DFT results

Within r²SCAN+rVV10 shifted to the HSE06 gap, C6H6CuN2O4 [C2/c] is found to have a static refractive index n(0) of 1.69, a high-frequency dielectric constant of 2.86, a n(589 nm) of 1.72, a birefringence Δn at long wavelengths of 0.139, a birefringence at 589 nm of 0.148 and an Abbe's number of 33. Within r²SCAN+rVV10 shifted to the HSE06 gap, Au2GeS3 [Cmc21] is found to have a static refractive index n(0) of 2.64, a high-frequency dielectric constant of 6.96, a n(589 nm) of 2.91, a birefringence Δn at long wavelengths of 0.226, a birefringence at 589 nm of 0.219 and an optical absorption edge at 1 μm⁻¹ (direct transitions only) of 2.19 eV. Ca2NiWO6 (calcium nickel tungsten oxide) [C2/m] was studied in r²SCAN+U shifted to the HSE06 gap, where its static refractive index n(0) equals 2.14, its high-frequency dielectric constant equals 4.58, its n(589 nm) equals 2.21, its birefringence Δn at long wavelengths equals 0.020, its birefringence at 589 nm equals 0.023 and its Abbe's number equals 23. Within r²SCAN shifted to the HSE06 gap, PbBiO2I [I4mm] is found to have a static refractive index n(0) of 2.49, a high-frequency dielectric constant of 6.22, a n(589 nm) of 2.66, a birefringence Δn at long wavelengths of 0.121, a birefringence at 589 nm of 0.160 and an Abbe's number of 11. RbBe2ScCl8 [R-3] was studied in r²SCAN+rVV10 shifted to the HSE06 gap, where its static refractive index n(0) equals 1.77, its high-frequency dielectric constant equals 3.12, its n(589 nm) equals 1.80, its birefringence Δn at long wavelengths equals 0.008, its birefringence at 589 nm equals 0.010 and its Abbe's number equals 34. Within r²SCAN+rVV10 shifted to the HSE06 gap, Pu2Cl5 [C2/c] is found to have a static refractive index n(0) of 3.34, a high-frequency dielectric constant of 11.2, a n(589 nm) of 2.04, a birefringence Δn at long wavelengths of 2.536, a birefringence at 589 nm of 0.290 and an optical absorption edge at 1 μm⁻¹ (direct transitions only) of 0.45 eV. Within r²SCAN+U shifted to the HSE06 gap, LiInWF6 (lithium indium tungsten fluoride) [C2/c] is found to have a static refractive index n(0) of 1.69, a high-frequency dielectric constant of 2.85, a n(589 nm) of 1.78, a birefringence Δn at long wavelengths of 0.042, a birefringence at 589 nm of 0.123 and an optical absorption edge at 1 μm⁻¹ (direct transitions only) of 2.17 eV. Within r²SCAN+rVV10 shifted to the HSE06 gap, BaSrBiAt [R3m] is found to have a static refractive index n(0) of 2.67, a high-frequency dielectric constant of 7.12, a n(589 nm) of 3.14, a birefringence Δn at long wavelengths of 0.036, a birefringence at 589 nm of 0.066 and an optical absorption edge at 1 μm⁻¹ (direct transitions only) of 1.49 eV. KPbBrF2 [Cmcm] was studied in r²SCAN shifted to the HSE06 gap, where its static refractive index n(0) equals 1.81, its high-frequency dielectric constant equals 3.26, its n(589 nm) equals 1.85, its birefringence Δn at long wavelengths equals 0.032, its birefringence at 589 nm equals 0.038 and its Abbe's number equals 27. Within r²SCAN+rVV10 shifted to the HSE06 gap, C24H20I2N4O10 [P-1] is found to have a static refractive index n(0) of 1.88, a high-frequency dielectric constant of 3.53, a n(589 nm) of 2.04, a birefringence Δn at long wavelengths of 0.483, a birefringence at 589 nm of 0.504 and an optical absorption edge at 1 μm⁻¹ (direct transitions only) of 2.22 eV. GaTc3O12 (gallium technetium oxide) [R3c] was studied in r²SCAN shifted to the HSE06 gap, where its static refractive index n(0) equals 1.94, its high-frequency dielectric constant equals 3.76, its n(589 nm) equals 2.00, its birefringence Δn at long wavelengths equals 0.042, its birefringence at 589 nm equals 0.047 and its Abbe's number equals 20. Within r²SCAN shifted to the HSE06 gap, ordered Hf0.875Zr0.125O2 [I-4m2] is found to have a static refractive index n(0) of 2.11, a high-frequency dielectric constant of 4.45, a n(589 nm) of 2.14, a birefringence Δn at long wavelengths of 0.089, a birefringence at 589 nm of 0.095 and an Abbe's number of 49. Within r²SCAN+U shifted to the HSE06 gap, MgMnV(PO4)2F2 [P1] is found to have a static refractive index n(0) of 1.82, a high-frequency dielectric constant of 3.31, a n(589 nm) of 2.47, a birefringence Δn at long wavelengths of 0.426, a birefringence at 589 nm of 1.850 and an optical absorption edge at 1 μm⁻¹ (direct transitions only) of 2.18 eV. Within r²SCAN shifted to the HSE06 gap, KLuP2S6 [P-1] is found to have a static refractive index n(0) of 2.24, a high-frequency dielectric constant of 5.02, a n(589 nm) of 2.33, a birefringence Δn at long wavelengths of 0.213, a birefringence at 589 nm of 0.239 and an Abbe's number of 18. C28H34N8O4Se2 [P-1] was studied in r²SCAN+rVV10 shifted to the HSE06 gap, where its static refractive index n(0) equals 1.87, its high-frequency dielectric constant equals 3.51, its n(589 nm) equals 1.95, its birefringence Δn at long wavelengths equals 0.521, its birefringence at 589 nm equals 0.619 and its Abbe's number equals 12. Within r²SCAN shifted to the HSE06 gap, Rb2HfGe3O9 [P63/m] is found to have a static refractive index n(0) of 1.69, a high-frequency dielectric constant of 2.86, a n(589 nm) of 1.71, a birefringence Δn at long wavelengths of 0.041, a birefringence at 589 nm of 0.044 and an Abbe's number of 51. Within r²SCAN shifted to the HSE06 gap, Li3CaP2 (lithium calcium phosphide) [Immm] is found to have a static refractive index n(0) of 2.72, a high-frequency dielectric constant of 7.38, a n(589 nm) of 3.17, a birefringence Δn at long wavelengths of 0.236, a birefringence at 589 nm of 0.394 and an optical absorption edge at 1 μm⁻¹ (direct transitions only) of 2.02 eV. LiTl2PaSe4 (lithium thallium protactinium selenide) [P2/m] was studied in r²SCAN shifted to the HSE06 gap + SOC, where its static refractive index n(0) equals 2.80, its high-frequency dielectric constant equals 7.82, its n(589 nm) equals 3.19, its birefringence Δn at long wavelengths equals 0.343, its birefringence at 589 nm equals 0.525 and its optical absorption edge at 1 μm⁻¹ (direct transitions only) equals 2.08 eV. VCl2·2H2O [C2/m] was studied in r²SCAN+U+rVV10 shifted to the HSE06 gap, where its static refractive index n(0) equals 1.68, its high-frequency dielectric constant equals 2.84, its n(589 nm) equals 1.70, its birefringence Δn at long wavelengths equals 0.101, its birefringence at 589 nm equals 0.108 and its Abbe's number equals 48. Within r²SCAN+rVV10 shifted to the HSE06 gap, C14H12CoN4 [C2/c] is found to have a static refractive index n(0) of 1.73, a high-frequency dielectric constant of 2.99, a n(589 nm) of 1.77, a birefringence Δn at long wavelengths of 0.377, a birefringence at 589 nm of 0.429 and an Abbe's number of 22. Within r²SCAN shifted to the HSE06 gap, TlAlGeO4 [P31c] is found to have a static refractive index n(0) of 1.80, a high-frequency dielectric constant of 3.25, a n(589 nm) of 1.84, a birefringence Δn at long wavelengths of 0.018, a birefringence at 589 nm of 0.021 and an Abbe's number of 33. InGaAl2Cl8 [P-3m1] was studied in r²SCAN+rVV10 shifted to the HSE06 gap, where its static refractive index n(0) equals 1.69, its high-frequency dielectric constant equals 2.86, its n(589 nm) equals 1.73, its birefringence Δn at long wavelengths equals 0.055, its birefringence at 589 nm equals 0.059 and its Abbe's number equals 26. NbVO5 (niobium vanadium oxide) [Pnma] was studied in r²SCAN shifted to the HSE06 gap, where its static refractive index n(0) equals 2.12, its high-frequency dielectric constant equals 4.49, its n(589 nm) equals 2.23, its birefringence Δn at long wavelengths equals 0.024, its birefringence at 589 nm equals 0.024 and its Abbe's number equals 14. Within r²SCAN+rVV10 shifted to the HSE06 gap, CsHgIBr2 [P21/m] is found to have a static refractive index n(0) of 2.00, a high-frequency dielectric constant of 4.01, a n(589 nm) of 2.10, a birefringence Δn at long wavelengths of 0.332, a birefringence at 589 nm of 0.412 and an Abbe's number of 13. C4H14Br4N2Sn [P21/c] was studied in r²SCAN+rVV10 shifted to the HSE06 gap, where its static refractive index n(0) equals 1.76, its high-frequency dielectric constant equals 3.10, its n(589 nm) equals 1.80, its birefringence Δn at long wavelengths equals 0.034, its birefringence at 589 nm equals 0.036 and its Abbe's number equals 29. VSbO5 [C2/c] was studied in r²SCAN shifted to the HSE06 gap, where its static refractive index n(0) equals 1.97, its high-frequency dielectric constant equals 3.86, its n(589 nm) equals 2.03, its birefringence Δn at long wavelengths equals 0.087, its birefringence at 589 nm equals 0.101 and its Abbe's number equals 22. BaNi(CO3)2 [R-3] was studied in r²SCAN+U shifted to the HSE06 gap, where its static refractive index n(0) equals 1.71, its high-frequency dielectric constant equals 2.91, its n(589 nm) equals 1.73, its birefringence Δn at long wavelengths equals 0.176, its birefringence at 589 nm equals 0.187 and its Abbe's number equals 54. LiTlCa2Cl6 [R3] was studied in r²SCAN+rVV10 shifted to the HSE06 gap, where its static refractive index n(0) equals 1.76, its high-frequency dielectric constant equals 3.11, its n(589 nm) equals 1.80, its birefringence Δn at long wavelengths equals 0.020, its birefringence at 589 nm equals 0.022 and its Abbe's number equals 34. Within r²SCAN shifted to the HSE06 gap, Ca2Pd(PO4)2 [C2/m] is found to have a static refractive index n(0) of 1.73, a high-frequency dielectric constant of 3.00, a n(589 nm) of 1.76, a birefringence Δn at long wavelengths of 0.108, a birefringence at 589 nm of 0.124 and an Abbe's number of 39. RbAcF4 (rubidium actinium fluoride) [P4/mmm] was studied in r²SCAN shifted to the HSE06 gap, where its static refractive index n(0) equals 1.48, its high-frequency dielectric constant equals 2.20, its n(589 nm) equals 1.49, its birefringence Δn at long wavelengths equals 0.008, its birefringence at 589 nm equals 0.008 and its Abbe's number equals 98. Tl2NpPuS4 (thallium neptunium plutonium sulfide) [P2/m] was studied in r²SCAN+rVV10 shifted to the HSE06 gap, where its static refractive index n(0) equals 2.68, its high-frequency dielectric constant equals 7.17, its n(589 nm) equals 3.35, its birefringence Δn at long wavelengths equals 0.243, its birefringence at 589 nm equals 1.037 and its optical absorption edge at 1 μm⁻¹ (direct transitions only) equals 2.05 eV. Within r²SCAN+U shifted to the HSE06 gap, Ag2CuFeF7 (silver copper iron fluoride) [C2/c] is found to have a static refractive index n(0) of 1.69, a high-frequency dielectric constant of 2.85, a n(589 nm) of 1.74, a birefringence Δn at long wavelengths of 0.087, a birefringence at 589 nm of 0.127 and an Abbe's number of 13.